{"formula": "isolated H2 molecule on unsupported graphene with a V6 pore (one hexagon removed) lined by 6 O atoms in place of C", "case": "at the saddle point for passage through the sheet", "xc": "r²SCAN+rVV10", "remark": "within the noise", "harmonic wavenumber of the guest with the sheet held still (5th highest mode, negative if imaginary) [cm-1]": -99}
{"formula": "one Br atom on free-standing monolayer h-BN with a four-atom hole (one N and its three neighbours) whose 6 rim atoms are replaced by O", "case": "at the saddle point for passage through the sheet", "xc": "r²SCAN+rVV10", "harmonic wavenumber ν̃ of the highest-frequency guest mode (rigid membrane) [cm-1]": 175, "2nd highest harmonic normal-mode frequency of the guest with all host atoms fixed [cm-1]": 161}
{"formula": "NH3 + holey h-BN system (one molecule on a free-standing single layer, six atoms of one ring removed, 6 rim atoms bearing one H apiece)", "case": "at the saddle point for passage through the sheet", "xc": "r²SCAN+rVV10", "remark": "the gas bonds to the opening on its way, and may stay there; the molecule can also react with the sheet", "harmonic wavenumber ν̃ of the highest-frequency guest mode (rigid membrane) [cm-1]": 3582, "2nd highest harmonic normal-mode frequency of the guest with all host atoms fixed [cm-1]": 3537, "3rd largest harmonic wavenumber from the guest-only partial Hessian (sheet fixed) [cm-1]": 3428, "harmonic vibrational wavenumber ν̃ of the guest, 4th highest mode, host atoms frozen [cm-1]": 1668, "harmonic vibrational wavenumber ν̃ of the guest, 5th highest mode, host atoms frozen [cm-1]": 1651, "harmonic vibrational wavenumber ν̃ of the guest, 6th highest mode, host atoms frozen [cm-1]": 1107}
{"formula": "single S atom on a freestanding h-BN monolayer with one N vacancy", "case": "the relaxed defect's two sides differ, and one is called the upper, where it lands from above", "xc": "r²SCAN+rVV10", "harmonic wavenumber ν̃ of the highest-frequency guest mode (rigid membrane) [cm-1]": 376, "2nd highest harmonic normal-mode frequency of the guest with all host atoms fixed [cm-1]": 374, "3rd largest harmonic wavenumber from the guest-only partial Hessian (sheet fixed) [cm-1]": 338}